[r2SCAN+rVV10] bare Si(001)-2×1 surface, reaction Ge2H6(g) → Ge2H5* + H* (dissociative adsorption) at neighbouring atoms of two dimers in one row (bare Si and bare Si), 2.36 nm² supercell: d(Ge–Si) at the TS (bond formed) = 3.16 angstrom, d(H–Si) at the TS (bond formed) = 1.84 angstrom, R(Ge-H) in the transition-state geometry, bond broken = 1.67 angstrom, lower bound on the imaginary frequency of the transition state = 81 1/cm